According to r²SCAN ΔSCF on r²SCAN+rVV10 geometries, an O atom (in AlClHO; bonded to H and Al, and to Zn of the surface) of the adsorbed product of the step O-AlCl2* + H2O → O-AlCl(OH)* + HCl (earlier: AlCl3 monomer binds at O-H and loses Cl as HCl) on amorphous InGaZnO<sub>4</sub> surface at a coverage of 6.9 OH per nm² (areal coverage of 0.86 per square nanometer) (remark: not checked against measurements; one small patch, and a learned potential made the glass; the surface is metastable, as it has a lower form; the product may have lower forms) has a core-level O 1s binding-energy shift (relative to O bonded to 2 H in gaseous H2O) of -3.23 eV, an initial-state part of the O 1s shift (relative to O bonded to 2 H in gaseous H2O) of -0.35 eV and a final-state (screening) part of the O 1s shift (relative to O bonded to 2 H in gaseous H2O) of -2.88 eV.